First-principles data

r²SCAN+rVV10//rev-vdW-DF2 run on reaction MoCp(CO)2(NO)* → Mo(cyclo[CCHCHCHCH])(CO)2(NO)* + H* on Mo(110) precovered with 9.1 CO per nm², slab area 1.75 × 10⁻¹⁴ cm² per cell (remark: the same calculation in rev-vdW-DF2 missed its lab check on clean surfaces' barriers; the barrier may be too high, as the path starts above the reactants' lowest state; the layer rearranges into a higher form than its reference, and a lower one may exist; any barrier to entering the layer is left out) finished: saddle-point energy with respect to the gaseous reactant = -2.90 eV